Calculations on the Mn-Fe-Co-Ni compound MnFeCo₄Ni₂ (space group P3m1) ((0001) in-plane biaxial strain of +1%) with MEAM (force field) yield a volume of 11 Å³/atom.

With PET-OMAD-S (machine-learned potential), we obtain for SnSi7Ge8 (space group P-4m2) an elastic constant C44 of 49.12 GPa, a Poisson's ratio (Hill average) of 0.261, a Vickers hardness (empirical estimate) of 6.164 GPa, a longitudinal speed of sound in a polycrystal of 5.464 km/s, a transverse speed of sound in a polycrystal of 3.109 km/s and an elastic Debye temperature of 367.0 K.

With PBEsol, we obtain for ordered PdSe₀.₇₅S₁.₂₅ (space group R3) a volume of 18 Å³/atom.

Calculations on Be₃TlPBi₂ (space group P6̄m2) with PET-MAD-S 1.6 (machine-learned potential) yield a volume of 22 Å³/atom.

Calculations on ordered Hf₀.₆Ti₀.₄N (space group R3̄m) (biaxially strained by -2.4% in the (0001) plane, cell otherwise fixed) with PBE (remark: doubtful) yield an energy relative to the unstrained cell of 25.59 meV/atom.

Calculations on the Pb-Pd-Al compound Pb₂Pd₃Al (space group R3̄m) with PET-MAD-S 1.6 (machine-learned potential) yield a formation energy of -0.3 eV/atom.

Calculations on a two-dimensional (2D) nanosheet of niobium selenide NbSe₂ with PBE (remark: without LO-TO splitting) yield a highest zone-center phonon frequency of 285 cm-1.

Calculations on TiSiN2O (space group Cc) (-0.5% uniaxial strain along [001]) with SevenNet-0 (machine-learned potential) yield a volume of 14 Å³/atom.